Calculated properties

We ran r2SCAN on rhombohedral VCu₃S₃Se (R3m, #160) and found that its computed width of the largest electronic gap close to EF is 1.115 eV and its computed ε(lowest unoccupied) − ε(highest occupied) is 1.115 eV.

We ran HSE06 on a neutral Be vacancy (11-fold site) in Be4B (P4/nmm) (40-atom cell) and found that its DOS within ~0.4 eV of EF is 0.094 states/eV per atom.

When a neutral N vacancy defect (Vac_{N}) (site 1 of 3) in trigonal In₄N₃As (P3m1, #156) (32-atom cell) is calculated with PBEsol, the computed ε(lowest unoccupied) − ε(highest occupied) is 0.000 eV.

When orthorhombic Ir₄La₂MgSi₃ (C222, #21) is calculated with HISS, the DOS within ~0.4 eV of EF is 0.416 states/eV per atom.

When the (101) facet of tetragonal MoV (P4/nmm, #129) (10.9 Å film) is calculated with r2SCAN+D3(BJ)+SOC, the vacuum work function is 4.17 eV.

When the (010) surface of KAuSe (Cmcm) (16.3 Å film) is calculated with HSEsol, the computed lowest direct bandgap is 2.756 eV.

When Zn on the Mn site (Zn_{Mn}) in tetragonal Mn₂CuS₄ (I4₁/amd, #141) (1 in 8) is calculated with PBEsol, the DOS within ~0.4 eV of EF is 0.441 states/eV per atom, the near-EF spin polarization is -38.22 %, the net spin magnetic moment per cell is 18.53 Bohr magnetons and the largest local magnetic moment (spin contribution) is 2.534 Bohr magnetons.

We ran HSEsol on the (11-20) surface of NiAs-type BaO (P63/mmc) (3.7 Å film) and found that its IP is 2.73 eV. Measurements on BaO (Fm-3m) find an ionisation energy of 5 eV (photoemission threshold).

When a neutral N vacancy defect (Vac_{N}) (site 10 of 16) in triclinic ordered Si₁.₂₅Ge₁.₇₅N₄ (P1, #1) (28-atom cell) is calculated with PBEsol (remark: doubtful), the net spin magnetic moment per cell is 0.499 Bohr magnetons and the largest local magnetic moment (spin contribution) is 0.109 Bohr magnetons.

We ran HSE06 on tetragonal Mo₈C₃P (P422, #89) and found that its DOS within ~0.4 eV of EF is 0.517 states/eV per atom.

When In on the Cd site (In_{Cd}) in tetragonal CdMgCs₂P₂ (P4̄m2, #115) (1 in 8) is calculated with SOGGA, the substitutional energy is 0.50 eV.

We ran HSE06 on trigonal Pb₂K₂AsSb (P3m1, #156) and found that its computed width of the largest electronic gap close to EF is 0.596 eV and its computed ε(lowest unoccupied) − ε(highest occupied) is 0.596 eV.

When tetragonal Ga₄NPAs₂ (I4̄2m, #121) is calculated with r2SCAN, the mean atomic volume is 18.8 Å^3/atom.

We ran r2SCAN+rVV10 on tetragonal Hf₂La₂O₅Se₂ (I4/mmm, #139) and found that its conduction-band effective mass is 0.59 mₑ.

We ran DD-PBE0 on Co on the Mg site (Co_{Mg}) in B1 magnesium selenide (1 in 27) and found that its computed ε(lowest unoccupied) − ε(highest occupied) is 2.468 eV, its net spin magnetic moment per cell is 3 Bohr magnetons and its largest local magnetic moment (spin contribution) is 2.473 Bohr magnetons.

We ran MACE-MPA-0 (machine-learned potential) on tetragonal Al₅CuPtCo (P4mm, #99) and found that its minimum optical phonon frequency ω_min at the Γ point (imaginary modes negative) is 57.37 1/cm.

We ran r2SCAN on Cu substituting for Ir (site 2 of 2) in VMoIr6 (P-6m2) (5.56% Cu) and found that its DOS within ~0.4 eV of EF is 0.559 states/eV per atom.

When Ir on the Pb site (Ir_{Pb}) in B1 lead sulfide (12.5% Ir) is calculated with r2SCAN+rVV10, the a-axis lattice constant is 5.831 Å, the mean dopant–neighbour distance over the 6 closest atoms is 2.539 Å and the ΔV/V (per-atom volumes) is -5.689 %.

When BaAlAsPO8 (P3m1) is calculated with MACE-MPA-0 (machine-learned potential), the mean atomic volume is 14.9 Å^3/atom.

When monoclinic ordered Sn₁.₅Si₁.₅N₄ (Cc, #9) is calculated with HSE06, the enthalpy of formation is -0.34 eV/atom.

When Y on the La site (Y_{La}) (3-fold site) in rhombohedral LaB₂C (R3̄m, #166) (1 in 6) is calculated with r2SCAN, the a-axis lattice constant is 6.695 Å, the cell parameter along the c axis is 11.76 Å, the mean dopant–neighbour distance over the 3 closest atoms is 2.486 Å and the ΔV/V (per-atom volumes) is -2.215 %.

We ran r2SCAN on Hf on the Nb site (Hf_{Nb}) (site 2 of 2) in rhombohedral Nb₂WTi₂C₅ (R3m, #160) (1 in 8) and found that its substitutional energy is -0.79 eV.

We ran EAM (force field) on monoclinic PtCo₃Fe (P2₁/m, #11) and found that its mean atomic volume is 11.7 Å^3/atom.

We ran HSE06 on tetragonal GaCuTa₄ (P4/mcc, #124) and found that its DOS within ~0.4 eV of EF is 0.561 states/eV per atom.